First-principles data

r2SCAN+SOC run on KAlF2Cl2 (space group P4/mmm) finished: calculated direct band gap = 6.173 eV
revTPSS run on MgVO3 (space group Cmcm) finished: highest spin magnetic moment among all atomic sites = 0.975 μ_B
HSE06+BSE run on CsLiS (space group P-6m2), in the unit cell of CsLiSe finished: n(589 nm) with excitonic effects = 2.241
HSE06+D3(BJ) run on RbTaOI2Br2 (space group C2) finished: calculated energy gap = 1.85 eV